Calculated properties

crystal & symmetry & system & functional & remark & result \\
\hline
(101)-oriented alpha-cristobalite SiO$_2$ with 4.9 Q3 Si-OH surface sites per nm² & - & band of the Si-O stretch of OH bonded to Si (mixed with the motion of the slab's own bonds; the higher in wavenumber of 2 such; 2 modes per cell) at the reacting site after the step O-H* + HfCl4 → O-HfCl3* + HCl, in-plane cell area of 1.6 nm² & r2SCAN+rVV10 & such values missed their lab check in r2SCAN+rVV10; the product may have lower forms & intensity-weighted harmonic frequency ΣI_iω_i/ΣI_i 983 cm-1; ν̃_harm with H replaced by ²H 959 cm-1 \\
SiOCN (amorphous, 11 at% H, model formula Si$_{40}$O$_{40}$N$_{18}$C$_{10}$H$_{14}$) & - & reaction Si-C + CH3OH → Si-OCH3 + H-C of one molecule with one Si-C bond, at one 1.86 Å bond picked as typical, with the attacked Si bonded to 2 O, 1 N and 1 C, and the leaving C to 2 H and 2 Si at angles of 109°, 110° and 112° to the bond, in the product & r2SCAN+rVV10 & the glass is a bond-switching model; other bonds change too & Bader charge on Si at the site of attack 3.21 e; net Bader charge on the departing C -0.65 e; net Bader charge on the reacting molecule's O -1.43 e; q$_{Bader}$(transferred H) -0.02 e \\
reaction Al(CH3CH(CH2)CH3)3* → Al(CH3CH(CH2)CH3)2* + CH3CH(CH2)CH3* on Al/Ni-terminated NiAl(110) precovered with 1.2 acac per nm² & - & 1.64 nm² cell, acac: acetylacetonate & optB88-vdW//rev-vdW-DF2 & the same calculation in rev-vdW-DF2 missed its lab check on clean surfaces' barriers; the saddle has no imaginary mode on a rigid slab & forward activation barrier from the adsorbed reactant 0.22 eV; saddle-point energy with respect to the gaseous reactant -1.27 eV \\
plasma-free ALD of Ru metal on Ru(0001) by successive pulses of RuH$_2$(PF$_3$)$_4$, O$_2$ and CH$_3$OH & - & doses: 10 Pa for 2 s then 100 Pa for 10 s then 100 Pa for 10 s, with 5 s purges & a mean-field microkinetic model on rev-vdW-DF2 (worse than guessing on published processes) & this model missed its lab check; no growth of Ru, with solid RuO2 favoured; that may be false, as this functional puts deposition too far uphill; not yet steady; a gap in growth may be false, as a full layer can jam in the model & net growth per cycle (GPC) of Ru at 200 °C 0.035 atoms/nm² \\
amorphous In-Ga-Zn oxide (In:Ga:Zn = 2:3:1) & - & In atom (bonded to 5 O at 2.02 to 2.20 Å), defect-free, quenched sample 4 & LAK on r2SCAN geometries & such values missed their lab check, which had only other elements; a learned potential made the glass; the sign means little, as η is near 1 & quadrupole coupling constant C_Q of ¹¹⁵In -175 MHz \\
Ag diffusion along the Σ5 twist grain boundary on the (001) plane of fcc Cu & - & - & PBEsol & the same calculation in r2SCAN missed its lab check & relative energy of substitutional Ag, referenced to the most stable Ag state there 0.00 eV; energy of the Ag–vacancy pair on the Cu lattice sites above the Ag ground-state configuration there 0.53 eV; relative energy of the Ag interstitial or interstitialcy, referenced to the most stable Ag state there 0.69 eV \\
an N vacancy with added F near the interface of Si3N4 on the polar faces of GaN & - & 1.2 Å into the amorphous Si3N4 from interface 1, the Ga face, (0001), of GaN against Si3N4 & HISS & one site in one model; not checked against measurements & final-minus-initial energy of the passivation reaction, exchanging atoms with molecular F$_2$, at E$_F$ = E$_v$ + E$_g$/2 of GaN -5.07 eV; ΔE$_r$ of passivation by HF releasing 1/2 H$_2$ (ΔE$_r$ < 0 exothermic), E$_F$ = midgap of GaN -2.03 eV \\
amorphous Ga-Zn oxide (Ga:Zn = 2:1) & - & Zn atom (bonded to 4 O; 2.75 Å from the defect) at interstitial H (charge -1; as a hydroxyl; nearest metals Ga at 2.5 Å, Zn at 2.6 Å, Ga at 2.7 Å, Zn at 2.7 Å and Zn at 2.9 Å) & r²SCAN & not checked against measurements; a learned potential made the glass; metals trap two of the electrons; includes a lasting rearrangement of the glass; without the cell's charged background, about 0.2 eV higher per unit of positive charge; with the core hole its sign may differ & Zn 1s BE shift (initial state only) vs. mean Zn BE of the defect-free film 0.04 eV; initial-state ΔBE(Zn 1s) vs. the same atom without the defect -0.21 eV \\
m-hafnium dioxide & - & Hf-site Zr adjacent to Hf-site Nb, charge -1, spin 1, about C1 symmetry, nucleus: Hf with 7 O at 2.06 to 2.25 Å, 3.39 Å from the atom with the most spin & PBEsol on HSE06 geometries & hardly checked against measurements for such a metal; the isotropic part lacks core polarization & ¹⁷⁷Hf isotropic hyperfine parameter a$_{iso}$ 8.16 MHz; ¹⁷⁷Hf dipolar HFC A$_{dip}$ (A∥ = A$_{iso}$ + 2A_dip) -0.16 MHz \\
w-aluminium nitride & - & N vacancy defect adjacent to Al-site Si, charge -1, spin 1/2, about Cs symmetry, nucleus: Al with 4 N at 1.89 to 1.91 Å, 3.33 Å from the atom with the most spin, mean of 2 alike & r2SCAN on HSE06 geometries & the isotropic part lacks core polarization & ²⁷Al isotropic hyperfine coupling constant 18.3 MHz; b(²⁷Al) = (A$_∥$ − A$_{iso}$)/2 1.13 MHz \\
S at the O site near the interface of a-HfO$_2$ on ML WS$_2$ & - & layer: amorphous HfO$_2$, distance from interface 1: 6.0 Å, bonded atoms: 3 Hf & HISS & one site in one model; the same calculation in HSE06 missed its lab check & defect effective U parameter centered on charge state +1 -1.25 eV \\
amorphous Al$_2$O$_3$ (bare surface) & - & one impact of a neutral 15 eV Ar atom, incident along the normal, aimed at a point 0.1 Å from the highest Al atom, on a line that passes 0.10 Å from Al 0.5 Å below the top and 1.69 Å from O at the top, slab at 0 K, at the moment of the greatest force on the projectile & RPBE on r2SCAN geometries & not checked against measurements; one trajectory, not a mean; a learned potential made the glass & potential energy referenced to the undisturbed surface and a distant projectile 9.10 eV \\
3C-carborundum & - & Si vacancy defect adjacent to Si-site P, 3C polytype, charge 0, spin 3/2, about Cs symmetry, nucleus: C with 3 Si at 1.83 to 1.84 Å, 3.38 Å from the atom with the most spin, mean of 2 alike & DD-PBE0 on HSE06 geometries & - & ¹³C isotropic hyperfine parameter a$_{iso}$ 40.9 MHz; ¹³C anisotropic hyperfine parameter b (A∥ = a + 2b) 18.5 MHz; atomic spin population (Voronoi partitioning) 0.640 electrons \\
Nb$_3$B$_4$ & Immm, orthorhombic & - & PBEsol & not checked against measurements & ρλ along the a axis at constant λ 8.65 ×10⁻¹⁶ Ω m²; b-axis ρ₀λ figure of merit in the constant-mean-free-path approximation 10.6 ×10⁻¹⁶ Ω m²; resistivity–mean free path product for transport along c, constant-λ approximation 12.2 ×10⁻¹⁶ Ω m²; (ρ₀λ)_avg, average over transport directions, constant mean free path 10.3 ×10⁻¹⁶ Ω m² \\
reaction Mo((CH3)3CN)2Cl2* → Mo(CH3C(CH2)(CH3)N)((CH3)3CN)Cl2* + H* on Mo(110) precovered with 5.7 CH3 per nm² & - & in-plane cell area 1.75 nm² & harmonic transition-state theory on optB88-vdW//rev-vdW-DF2 & the same calculation in rev-vdW-DF2 missed its lab check on clean surfaces' barriers; a ligand has nearly left the adsorbed molecule; may be too fast, as any rise to the separated fragments isn't counted & log10 of the forward rate constant in s⁻¹ at 200 °C 3.8; log10 of the forward rate constant in s⁻¹ at 300 °C 5.4; log10 of the forward rate constant in s⁻¹ at 400 °C 6.5 \\
reaction NiCp(NO)* → Ni(cyclo[CCHCHCHCH])(NO)* + H* on Si-terminated NiSi2(111) precovered with 5.2 CH3 per nm² & - & in-plane cell area 1.15 nm² & rev-vdW-DF2 & - & C-H separation at the saddle point for the dissociating bond 1.52 angstrom; modulus of the imaginary harmonic frequency of the transition structure on a rigid slab 1125 cm-1; net adsorbate charge at the transition state from Bader analysis -0.87 e; zero-point energy contribution to the forward activation barrier -0.19 eV \\
reaction 3 Hf(N(CH3)2)3Cp(g) + 4 (CH3)2NNH2(g) → Hf3N4(s) + 3 CpH(g) + 3 HN(CH3)2(g) + CH3NCH2(g) + 9/2 C2H4(g) + 9 HCN(g) + 15 H2(g) & - & - & RPBE//rev-vdW-DF2 & this method missed its lab check, putting depositions too far uphill & reaction energy (electronic) 13.37 eV; free energy of reaction, ΔG$_r$, at 200 °C and a partial pressure of 1 bar for each gas -10.06 eV; free energy of reaction, ΔG$_r$, at 300 °C and a partial pressure of 1 bar for each gas -14.02 eV; free energy of reaction, ΔG$_r$, at 400 °C and a partial pressure of 1 bar for each gas -17.99 eV \\
Sc-site W at the Σ11 (113) symmetric grain boundary ([1$\bar{1}$0] tilt axis) of L12-type Al$_3$Sc & - & lowest-energy site, one solute atom per 1.11 nm² & r²SCAN & - & smallest W-Al spacing around the W solute 2.67 angstrom; smallest W-Sc spacing around the W solute 2.94 angstrom; Bader charge of the tungsten solute -2.85 e; Voronoi atomic volume of segregated W 16.7 Å^3 \\
substitutional Hf at a top-layer Sc site of the Sc-terminated ScSi(010) surface & - & b > a > c & rev-vdW-DF2 & this method missed its lab check on pure metals; run without spin, though it may be magnetic & substitution energy of Hf for Sc relative to bulk Hf and bulk Sc 0.89 eV \\
interstitial H near the interface of amorphous HfO2 on amorphous SiO2 & - & 4.0 Å into the amorphous HfO2 from interface 1, bonded to 1 O at charge +2, bonded to 3 Hf at charge -1 & HISS & one site in one model; a metastable level in HSE06; the H stays a proton, with its electrons on the stack's own atoms; its depth differs with its charge; the same calculation in HSE06 missed its lab check & (0/-1) charge transition level above the VBM of amorphous HfO$_2$ 2.97 eV \\
β-ZrF$_4$($\bar{1}$11) surface & - & ligand transfer F* + Al(CH3)3 → CH3* + AlF(CH3)2, which hands CH3 to a top Zr atom (originally bonded to 6 F), surface area of 1.80 nm² per cell & RPBE//r2SCAN+rVV10 & not checked against measurements & lowest bound-state energy found, referenced to the separated reactants -0.05 eV; reaction energy from the most stable bound state found to the separated products 0.52 eV \\
a-InGaZnO (In:Ga:Zn = 3:1:1) & - & O atom (neighbours Zn at 2.00 Å (which has 4 O), In at 2.10 Å (6 O), In at 2.17 Å (3 O); 2.48 Å from the defect) at an O vacancy with one H 2.7 Å away (charge -1; as H on metal; the missing O was bonded to 4 In; the metals nearest to the vacant site are In at 1.9 Å, In at 2.3 Å, In at 2.6 Å, In at 2.7 Å and In at 2.8 Å) & r²SCAN & such values missed their lab check; a learned potential made the glass; it may ionize in a larger cell; metals trap two of the electrons, and in HSE06 such forms are almost never as stable as charge +1 & ¹⁷O quadrupolar coupling constant C_Q 5.15 MHz; quadrupolar asymmetry parameter η$_Q$ 0.80 \\
a-InZnO (In:Zn = 2:1) & - & O atom (bonded to 2 In and 1 Zn; 3.63 Å from the defect) at an O vacancy holding one H (charge -1; as H on metal; the missing O was bonded to 3 In; nearest metals In at 1.7 Å, In at 2.3 Å, In at 2.5 Å, In at 3.0 Å and In at 3.0 Å) & LAK on r2SCAN geometries & such values missed their lab check; a learned potential made the glass; the structure isn't a minimum in HSE06; it may ionize in a larger cell; metals trap two of the electrons, and in HSE06 such forms are almost never as stable as charge +1 & ¹⁷O quadrupolar coupling constant C_Q 5.41 MHz \\
a-InGaZnO (In:Ga:Zn = 10:1:1) & - & O atom (bonded to 3 In and 1 Ga; 3.84 Å from the defect) at interstitial H (charge -1; as a hydroxyl; nearest metals In at 2.7 Å, In at 2.8 Å, In at 2.8 Å, In at 3.0 Å and In at 3.0 Å) & LAK on r2SCAN geometries & such values missed their lab check; a learned potential made the glass; metals trap two of the electrons, and in HSE06 such forms are almost never as stable as charge +1; includes a lasting rearrangement of the glass & ¹⁷O quadrupolar coupling constant C_Q 2.80 MHz \\
the reaction MoCl5* → MoCl4* + Cl* on Si-terminated Mo3Si(110) precovered with 8.9 Si per nm² & - & 1.35 nm² cell & harmonic transition-state theory on rev-vdW-DF2 & this method missed its lab check on clean surfaces' barriers; further bonds break past the saddle & log10 of the site-normalized backward rate constant in s⁻¹ at unit coverages, 300 °C 4.9; base-10 logarithm of the reactive sticking coefficient at 300 °C 0.0 \\
wurtzite-phase ZnO(0001) after fluorination, with 5.6 bridging F per nm² & - & etch step *ZnF2 + *O + HF(g) + HF(g) → *ZnF2-F + *O-H + HF(g), where F is shared with Zn and Zn (HF splitting its H-F bond over ZnF2 and O, with a second HF as the proton's relay), simulation cell of 1.08 nm² & r2SCAN+rVV10 & the polar slab has an unscreened field; the saddle covers only a later part of the step & ZPE correction to the activation energy from the adsorbed state 0.04 eV; ΔE$_{ZPE}$ of the transition state vs. separated reactants 0.16 eV \\
wurtzite GaN & P63mc & Cd on Ga's site next to Si on Ga's site, in its lowest form at each charge & HSE06 & not checked against measurements & lowest principal value of the force dipole tensor at defect charge q = +1, Fermi level at the top of the valence band (positive when it dilates the crystal) 1.1 eV; P$_2$ (principal elastic dipole components ordered P$_1$ ≤ P$_2$ ≤ P$_3$, positive = expansive), q = +1, E$_F$ = E$_{VBM}$ 3.4 eV; largest principal elastic dipole component, q = +1, Fermi level referenced to and set at the VBM (positive sign for lattice dilation) 7.6 eV \\
hydroxylated rutile SnO$_2$(110) with 4.7 on-top OH and 4.7 bridging OH per square nanometre & - & reaction OH* + N2H4 → NHNH2* + H2O (surface group's replacement), A = 1.29 nm² per surface cell & r2SCAN+rVV10 & charge probably enters the slab's conduction band, so it's sensitive to the k-mesh and method; sensitive to the slab's thickness & Bader charge of reacting Sn (TS) 2.49 e; Bader charge of reacting O (TS) -1.27 e; Bader charge of reacting N (TS) -0.54 e; Bader charge of reacting H (TS) 0.63 e \\
a-InGaZnO (In:Ga:Zn = 5:1:6) & - & O atom (bonded to 1 In, 1 Ga and 2 Zn; 3.39 Å from the defect) at an O vacancy holding two H (charge +2; as one H on metal and a hydroxyl; the missing O was bonded to 4 Zn; nearest metals Zn at 1.9 Å, Zn at 1.9 Å, Zn at 2.0 Å, Zn at 2.0 Å and Ga at 3.6 Å) & r²SCAN & such values missed their lab check; a learned potential made the glass & ¹⁷O quadrupolar coupling constant C_Q -1.38 MHz; quadrupolar asymmetry parameter η$_Q$ 0.59 \\
a-InGaO (In:Ga = 1:5) & - & O atom (neighbours Ga at 1.84 Å (which has 4 O), Ga at 1.88 Å (5 O), Ga at 2.07 Å (5 O)), undefected host, quenched structure no. 1, broadening width 1 eV, energies corrected to reproduce the experimental peak in ZnO & LAK with a full core hole on r2SCAN geometries & such values missed their lab check; a learned potential made the glass & O K-edge absorption threshold (taken at a cross-section of 0.25 Mb) 532.58 eV; O K-edge absorption centroid position in the 528–548 eV window 538.91 eV; O K-edge XAS peak position (1st of 5 peaks) 534.2 eV; O K-edge NEXAFS peak energy (2nd peak out of 5) 536.2 eV; energy of the 3rd of 5 absorption maxima at the oxygen K edge 539.9 eV; O K-edge XANES peak energy (peak 4 of 5) 542.4 eV \\
amorphous InGaZnO4 with 6.9 OH per nm² & - & reaction O-Hf(NEtMe)3* + H2O → O-Hf(NEtMe)2(OH)* + HNEtMe (co-reactant's ligand exchange; following O-H* + Hf(NEtMe)4 → O-Hf(NEtMe)3* + HNEtMe; the grafted Hf is bonded to two O of the surface), 1.16 nm² cell & HSE06-D3(BJ)//r2SCAN+rVV10 & not checked against measurements; one patch of a glass that a learned potential made; the reference surface relaxed to a lower form & pre-reaction adsorption energy, negative when bound -0.90 eV; reaction energy after desorption of the gaseous product, relative to the separated reactants -0.24 eV; energy change from the separated reactants to the separated products, at the energetically preferred site found -0.81 eV; reaction energy ΔE, separated reactants → adsorbed products (before desorption) -1.17 eV; desorption energy of the volatile product 0.92 eV \\
amorphous In-Ga-Zn oxide (In:Ga:Zn = 1:4:1) & - & O atom (bonded to 2 Ga and 1 Zn; to 3 Ga and 1 Zn without the defect; 2.70 Å from the defect) at an O vacancy (charge +2; the missing O was bonded to 2 Ga and 1 Zn; nearest metals Zn at 2.0 Å, Ga at 2.4 Å, Ga at 3.0 Å, Zn at 3.5 Å and In at 3.6 Å) & HSE06 on r2SCAN geometries & such values missed their lab check; a learned potential made the glass & ¹⁷O quadrupolar coupling constant C_Q 4.95 MHz \\